First-principles data

Calculations on tin incorporated on the gallium sublattice in AlGaCaS4 (No. 15) (1 of 6 replaced) with r2SCAN yield a substitutional energy of 1.7 eV.
With HSE06, we obtain for calcium incorporated on the magnesium sublattice (next to 2 Cu, 2 La and 8 Mg) in CuLaMg4 (No. 189) (1 of 24 replaced) a substitutional energy of 0.6 eV.